Simulation summary

At the RPBE//rev-vdW-DF2 level, the reaction RhO(cod)* → RhO* + cod* on Rh(211) (cod: 1,5-cyclooctadiene) shows an activation barrier from the adsorbed reactant of 0.62 eV.
According to PBE0-D3(BJ), the gas-phase reaction AlH2(iBu) → AlH + isobutane has a magnitude of the transition state's imaginary frequency of 1228 cm-1, a Al-H distance in the transition state (breaking bond) of 1.578 Å, a Al-C distance in the transition state (breaking bond) of 2.208 Å and a C-H distance in the transition state (forming bond) of 1.738 Å.
According to r²SCAN-D4//ωB97X-D3(BJ), a ligand-exchange intermediate for MoOCl<sub>4</sub>(g) + AlI<sub>3</sub>(g) → MoOCl<sub>3</sub>I(g) + AlClI<sub>2</sub>(g) (singlet, with both the old and the new bonds) (remark: not checked against measurements) has an enthalpy at 298 K relative to the separated reactants of -60.4 kJ/mol.
At the r²SCAN-D4//ωB97X-D3(BJ) level, the gas-phase dissociative ionization e⁻ + Al(tBu)3 → Al(tBu)2⁺ + tBu + 2 e⁻ (remark: not checked against measurements) shows a thermochemical threshold energy at 0 K of 8.38 eV.
According to optB88-vdW//rev-vdW-DF2, the reaction AlCpI2* → AlI2* + (Cp)* on Al/Sc-terminated Al3Sc(111) (remark: this method puts whole depositions too far uphill) has a reaction energy (each species adsorbed separately) of -0.40 eV.
At the LDA level, calcium- and silicon-codoped wurtzite AlN, with 8.33% and 8.33% of cation sites occupied, respectively (stress-free, one quasi-random Al40Ca4Si4N48 cell) (remark: the same calculation in r2SCAN+rVV10 missed its lab check) shows an electromechanical coupling kt² of 8.6 %.
According to HSE06 ΔSCF, a Hf atom (bonded to 6 O at 2.01 to 2.81 Å; 2.0 Å from the defect's centre; 4.8 Å into the amorphous HfO2 from the interface) at an O vacancy (charge 0; 5.5 Å into the amorphous HfO2 from the interface) in a stack of amorphous HfO<sub>2</sub> film on amorphous SiO<sub>2</sub> (remark: atoms' shifts narrowly missed their lab check; one small model of the interface; the frozen core made Hf's shifts 21% too large in test molecules) has a core-level Hf 4f binding-energy shift (relative to the mean line inside the amorphous HfO2 without the defect) of -1.23 eV.
According to r2SCAN, Al at the coincidence-site-lattice interface Ir(111)/bcc Ta(110) (one solute atom per 0.77 nm², matched at 6:5 surface cells, rotated by 19.5°, Ta strained by 0.8% and -1.3%) (remark: this method missed its lab check; an idealized interface, with no sites tried inside the Ta; the conductor would break within itself first) has a Rice-Wang change in the work of separation per solute atom (negative if embrittling) (solute on the Ir fracture surface) of -0.37 eV and a change in the work of separation per area (solute on the Ir fracture surface) of -0.08 J/m².
According to r²SCAN+rVV10, a single W adatom on Zn-substituted Cu(111) (Zn in 1/4 of the top layer) (remark: not checked against measurements; the added element's arrangement is assumed) has a hopping diffusion barrier in the easiest direction of 0.250 eV.
According to PBEsol ΔSCF on r²SCAN+rVV10 geometries, a surface Si atom (bonded to Cl and 2 Si, and to S of the adsorbate; 1.9 Å below the adsorbate-free surface's top heavy atom) beside reacted SO2 (inserted into a surface Si-Si bond) on Cl-covered Si(100)-p(2×1) with all dimers doubly occupied (one Cl per dimer Si) (coverage 0.85 per nm²) (remark: its lab check passed, but had no case like this; other products may be lower) has a core-level Si 2p3/2 binding energy (from the vacuum level of the adsorbate-free surface, calibrated to one measured line) of 105.89 eV and a core-level Si 2p3/2 binding-energy shift (relative to the substrate's own line) of 0.89 eV.
At the r2SCAN level, the 180° domain wall on (11-20) in wurtzite BN (the armchair inversion boundary, at -2% biaxial strain across the polar axis) (remark: not checked against measurements) shows a wall energy of 1009.9 mJ/m², a barrier for the whole wall to move one step of 999.1 mJ/m² and a change in polarization across the wall of 439.2 μC/cm².
According to LAK ΔSCF on r²SCAN geometries, an Al atom (bonded to 3 O at 1.80 to 1.91 Å, 1 W at 2.65 Å and 1 Al at 2.81 Å; 2.4 Å into the amorphous Al2O3 from the electrode's outer plane) in a stack of pair of W(110) electrodes separated by amorphous Al<sub>2</sub>O<sub>3</sub> (remark: atoms' shifts narrowly missed their lab check; one small model of the interface; the stack has a lower, rebuilt form; the shift's zero is unsure by a few tenths of an eV; the frozen core made Al's shifts 12% off in test molecules) has a core-level Al 2p binding-energy shift (relative to the mean line 3 to 5.5 Å from the metal in the amorphous Al2O3) of -1.96 eV.
According to r2SCAN, an Ag-for-Al substitution (Ag<sub>Al</sub>) in titanium trialuminide in I4/mmm (the lowest of the inequivalent sites) (remark: not checked against measurements) has a solution energy (against bulk Ag and bulk Al) of 1.16 eV.
According to r2SCAN, tetragonal (P42/nmc) ZrO2 with Si on 6.25% of the cation sites and uncompensated vacancies on 1.56% of the O sites (stress-free, one quasi-random Zr30Si2O63 cell) (remark: the same calculation in r2SCAN+rVV10 missed its lab check) has an energy relative to the polar Pca21 phase of -32.2 meV per formula unit.
At the B2GP-PLYP-D3(BJ)//ωB97X-D3(BJ) level, the gas-phase dissociative ionization e⁻ + CoCl2(NHMe2) → CoCl2 + HNMe2⁺ + 2 e⁻ (remark: not checked against measurements) shows a thermochemical threshold energy at 0 K of 9.53 eV.
According to harmonic transition-state theory on RPBE//rev-vdW-DF2, the reaction Ti(Cp)* + H* → Ti* + CpH* on Si-terminated C49-TiSi2(021) (axes a < c < b) (remark: only an estimate, as no saddle converged) has a log10 of the forward rate constant in s⁻¹ (200 °C, per site at unit coverages) of -12.9, a log10 of the forward rate constant in s⁻¹ (300 °C, per site at unit coverages) of -8.3, a log10 of the forward rate constant in s⁻¹ (400 °C, per site at unit coverages) of -5.0 and a log10 of the backward rate constant in s⁻¹ (300 °C, per site at unit coverages) of 11.8.